When nickel at an interstitial site in ferroelectric LiTaO₃ (space group R3c, no. 161) (μ_i = μ_i(pure element) for every species) is calculated with HSE06 (remark: a lower state may be missing; a hybrid suits this metal reservoir poorly; not checked against measurements), the defect formation enthalpy with the Fermi energy at midgap is -0.51 eV, the defect charge state q (E_F at midgap) is 2 e, the ΔE_f(q = +4) with the Fermi energy at the VBM is -8.83 eV, the ΔE_f(q = +3) with the Fermi energy at the VBM is -7.45 eV, the ΔE_f(q = +2) with the Fermi energy at the VBM is -6.00 eV and the ΔE_f(q = +1) with the Fermi energy at the VBM is -1.51 eV.

When an iridium dopant on a silicon site in alpha-quartz SiO₂ (space group P3₂21, no. 154) (overall spin moment 2 μB when the defect charge is -1, 1 μB when it is -2) is calculated with DD-r²SCAN (remark: such values missed their lab check), the photoluminescence linewidth at 0 K for recombination of a conduction-band electron with the defect in charge state -1 is 0.60 eV and the PL FWHM (0 K, hole capture, initial charge -2) is 0.57 eV.

We ran HSE06 on Au on Hf's site in HfZrO4 (space group Pc) (an ordered alloy, in its lowest form at each charge) (remark: not checked against measurements) and found that its P_min (q = +1, E_F at VBM), lowest principal value of the elastic dipole tensor P_ij (P > 0 for expansion) is -3.8 eV, its middle eigenvalue of the elastic dipole tensor, charge state +1, E_F at the valence band maximum (positive for lattice expansion) is 4.4 eV and its largest principal value of the elastic dipole tensor in charge state +1 with the Fermi level at the VBM (positive for lattice expansion) is 11.5 eV.

When a boron monovacancy in h-BN (at the measured lattice, charge -2, spin 1/2, about Cs symmetry, nucleus: N with 2 B at 1.39 to 1.40 Å, with the most spin, mean of 2 alike) is calculated with HSE06, the ¹⁴N HFC principal value A_ii (lowest in magnitude) is 76.6 MHz, the nitrogen-14 hyperfine interaction tensor eigenvalue with the middle absolute value is 79.8 MHz, the largest-magnitude principal value of the ¹⁴N hyperfine tensor is 144 MHz and the core spin-polarisation contribution to the ¹⁴N Fermi contact term is -21.5 MHz.

When an In atom (bonded to 6 O; 2.91 Å from the defect) at an O vacancy holding two H (charge +2; as one H on metal and a hydroxyl; the missing O was bonded to 1 In and 2 Ga; nearest metals Ga at 1.8 Å, Ga at 1.9 Å, In at 2.4 Å, Ga at 3.4 Å and In at 3.8 Å) in amorphous In-Ga oxide (In:Ga = 1:1) is calculated with LAK on r²SCAN geometries (remark: such values missed their lab check, which had only other elements; a learned potential made the glass), the ¹¹⁵In C_Q is 173 MHz.

When the product complex of the vapor-phase ligand redistribution IrCl(CO)₃ + Al(CH₃)₃ → Ir(CH₃)(CO)₃ + Al(CH₃)₂Cl (spin multiplicity 1) is calculated with r²SCAN-D4//ωB97X-D3(BJ) (remark: not checked against measurements), the enthalpy minus the summed enthalpies of the isolated reactants, all at 298 K is -126.6 kJ/mol.

We ran B2GP-PLYP-D3(BJ)//ωB97X-D3(BJ) on Cl-atom loss on electron ionization of gaseous SF₃Cl (products: SF₃⁺ + Cl + 2 e⁻) (remark: not checked against measurements) and found that its thermodynamic threshold energy at 0 K is 10.60 eV.

We ran PBEsol (partly with r²SCAN force constants) + T-matrix and Boltzmann transport on Sc on Zn's site in ZnInGaO4 (space group R3m) (ordered model, charge +1, no free-carrier scattering, 1e20 defects/cm³, averaged over directions) (remark: the same calculation in r2SCAN missed its lab check on dopants that give free carriers; the defect's scattering is probably a little low; the real, disordered material conducts heat much less well) and found that its κ_lat(200 K) is 38.0 W m⁻¹ K⁻¹, its κ_lat(400 K) is 15.6 W m⁻¹ K⁻¹ and its κ_lat(600 K) is 9.78 W m⁻¹ K⁻¹.

When fluorine at an interstitial site in 2H-WSe₂ (μ_i = μ_i(pure element) for every species) is calculated with rev-vdW-DF2 with HSE06 band edges (remark: a lower state may be missing; not checked against measurements), the defect formation enthalpy with the Fermi energy at midgap is -1.48 eV and the defect charge state q (E_F at midgap) is -1 e.

We ran ωB97M-V//r²SCAN+rVV10 on the reaction SiH3Me → SiH2Me* + H* (opening one of the surface's Si-Si bonds; SiH3Me = methylsilane) on Si(110), with one H on each top Si atom (1.25 nm² cell) (remark: not checked against measurements) and found that its reaction energy with the products still adsorbed, referenced to the separated reactants is 0.74 eV.

When the gas-phase dissociative electron attachment e⁻ + AlMe(OSiH3) → Al(OSiH3) + CH3⁻ is calculated with PBE0-D3(BJ)//ωB97X-D3(BJ) (remark: not checked against measurements), the thermodynamic threshold energy at 0 K is 1.55 eV.

We ran transition-state theory on HSE06-D3(BJ)//r²SCAN+rVV10 on the reaction Zr(NMe2)4 → ZrC8H24N4* (in which the surface's N-Si bond parts; Zr(NMe2)4 = tetrakis(dimethylamido)zirconium) on amorphous Si₃N₄ with surface densities of 4.3 NH₂ and 4.3 NH per nm² (1.16 nm² surface unit cell, gas-phase pressure of 10 Pa) (remark: r2SCAN+rVV10 missed its lab check on sticking probabilities; its edge-sharing tetrahedra may be unusually reactive; one patch of a glass that a learned potential made; the slab has a lower form; with estimated vibrations) and found that its log10(k/s⁻¹) from the adsorbed state at 250 °C is -2.0.

When MoO(C6H6) adsorbed on Mo(110) precovered with 10.7 O per nm² (1.12 nm² cell) is calculated with rev-vdW-DF2 (remark: the layer rearranges into a higher form than its reference, and a lower one may exist; the layer has a lower arrangement that the search missed), the d_min(Mo_ads-Mo_surf) is 2.58 Å, the shortest O-Mo distance (adsorbate O, surface Mo) is 2.06 Å, the longest Mo–C bond in the adsorbed species is 2.39 Å, the longest C-C bond length in the adsorbate is 1.43 Å and the Mo-O bond length of the adsorbed species is 2.05 Å.

We ran RPBE//r²SCAN+rVV10 on the reaction HfCp(OMe)3 → C8H13HfO3* + H* (by C-H scission, with the H going to the surface's N; HfCp(OMe)3 = (cyclopentadienyl)trimethoxohafnium) on bare TiN(100) (1.16 nm² cell) (remark: r2SCAN+rVV10 missed its lab check on barriers; crowded by its periodic images) and found that its transition-state energy relative to the adsorbed state is 1.37 eV and its transition-state energy relative to the separated reactants is 1.16 eV.

When the reaction dmbd* → CH3C(CH)C(CH2)CH3* + H* on Ru(10-11) (dmbd: 2,3-dimethylbutadiene) is calculated with r²SCAN+rVV10//rev-vdW-DF2 (remark: not checked against measurements), the ΔE_r (each adsorbed species calculated separately) is -0.56 eV.

When the reaction N-AlMe2* + NH2 → N-AlMe(CH2)* + NH3 (hydrogen abstraction by a radical; following N-H* + AlMe3 → N-AlMe2* + CH4; the grafted Al is bonded to one N and one NH2 of the surface) on AlN(10-10) with every surface Al capped by one NH₂ and every surface N by one H (cell area 0.93 nm²) is calculated with transition-state theory on RPBE//r²SCAN+rVV10 (remark: not checked against measurements), the log10 reaction rate (s⁻¹ per free site, from the gas, 1 Torr, 100 °C) is 1.5, the log10 reaction rate (s⁻¹ per free site, from the gas, 1 Torr, 200 °C) is 1.9, the log10 reaction rate (s⁻¹ per free site, from the gas, 1 Torr, 300 °C) is 2.1 and the log10 reaction rate (s⁻¹ per free site, from the gas, 1 Torr, 400 °C) is 2.3.

We ran HSE06 on arsenic at an interstitial site in ordered PbZr₀.₅Ti₀.₅O₃ (space group R3m, no. 160) (remark: a lower state may be missing; the guest may have taken a host atom's site; the host's gap is unsure; this method missed its lab check) and found that its ε(−3/+1) − E_v is 2.66 eV and its E_c − ε(−3/+1) is 1.27 eV.

When the reaction Al(CH₃)₂Cl* + RuCl₄* → Al(CH₃)₂Cl₂* + RuCl₃* on the Al-terminated RuAl(100) surface is calculated with optB88-vdW//rev-vdW-DF2 (remark: this method puts whole depositions too far uphill; a bond is so stretched that an adsorbate may be little more than its pieces), the ΔE_r (each adsorbed species calculated separately) is -0.10 eV.

We ran r²SCAN on gallium-doped wurtzite Al₀.₆₇Sc₀.₃₃N (8.33% of cation sites) (biaxially strained (+2%) (0001) film, single Al₂₈Sc₁₆Ga₄N₄₈ SQS, coherent polarization reversal through the layered hexagonal phase) (remark: not checked against measurements) and found that its ferroelectric switching energy barrier is 141.0 meV per formula unit and its energy of the polarization-reversed state with respect to the starting state, for a fixed dopant arrangement is 2.6 meV per formula unit.

When a free pair of neutral phosphorus and rubidium atoms (lowest electronic state found, positive when Rb carries the partial positive charge) is calculated with scalar-relativistic r²SCAN, the dipole moment at a separation of 0.5 Å is 1.52 D, the dipole moment at a separation of 0.6 Å is 3.42 D, the dipole moment at a separation of 0.7 Å is 3.87 D, the dipole moment at a separation of 0.8 Å is 3.72 D, the dipole moment at a separation of 0.9 Å is 3.37 D and the dipole moment at a separation of 1 Å is 3.21 D.

When a free pair of neutral calcium and niobium atoms (Nb → Ca (at rest), vs. E_lab, classical scattering on the repulsive part of V(r), lowest state found) is calculated with scalar-relativistic r²SCAN (remark: not checked against measurements), the nuclear stopping power per unit atomic number density at 332 eV is 567 eV Å², the nuclear stopping power per unit atomic number density at 995 eV is 1040 eV Å², the nuclear stopping power per unit atomic number density at 3318 eV is 1810 eV Å² and the nuclear stopping power per unit atomic number density at 9954 eV is 2640 eV Å².

When a rearranged form of bare β-Ga2O3(010), after adsorbing 2.9 HF per nm² (1.37 nm² cell) is calculated with r²SCAN+rVV10 (remark: a rebuilt layer, which a real surface needn't reach), the surface-modification-induced change in vacuum level relative to the electrostatic potential at the slab center is -1.35 eV.

We ran rev-vdW-DF2 on an adlayer of AlF on Al/Rh-terminated RhAl(110) (1.01 nm² cell) (remark: not checked against measurements) and found that its average binding energy per adsorbate at 11.9 per nm², with negative meaning bound is -2.44 eV.

We ran r²SCAN-D4/SMD//B3LYP-D4 on aqueous-phase scission of the gallium–oxygen bond in GaF₂(H₂O)-OGa(OH)₂(H₂O) (a molecular model for Ga₂O₃) by the F⁻ ion (3 additional explicit water molecules, 1 M etchant, pathway in which the metal first binds the incoming group) (remark: this method missed its lab check; the change with temperature is unreliable; the metal has fewer neighbors than in many solids, so may react far more easily than its film; the metal may hold too few waters; ωB97M-V's barriers on metals are below measured ones; forms with a further bridge, which can be much lower, were left out) and found that its log10 of the Eyring rate constant per bond (s⁻¹) at 80 °C and 1 M etchant is 8.0.